Computed values

| formula | space group | system | method | volume [Å³ per atom] |
|---|---|---|---|---|
| half-Heusler ScPtSb | - | - | PET-OMat-S (machine-learned potential) | 21.7 |
| SnGeO4 | P2/c | -1.2% biaxial strain in the (100) plane | PBEsol | 10.4 |
| Cs2TlInBr6 | Fm-3m | at 1.5 GPa | PET-OMat-S (machine-learned potential) | 37.9 |
| Al3GaAs4 | P-43m | +1.5% biaxial strain in the (111) plane | SevenNet-l3i5 (machine-learned potential) | 24.2 |
| Sr2Zr2TeSe5 | Amm2 | - | PBE | 30.2 |
| LiPtF6 | R-3 | -0.5% uniaxial strain along [0001] | AM05 | 11.8 |
| Pd4Au3Ag2Cd3 | P-3m1 | - | PET-OMat-S (machine-learned potential) | 17.6 |
| Pb2Si3C5 | C2 | - | PBE | 13.2 |
| NbPb2 | P6222 | - | PBE | 23.7 |
| Ba2AlTaO6 | P4/mmm | - | LAK | 13.2 |
| WSe3 | P4/nmm | - | PBEsol | 33.5 |
| NiCdGa4Bi4 | C222 | at 4.5 GPa | SevenNet-0 (machine-learned potential) | 23.3 |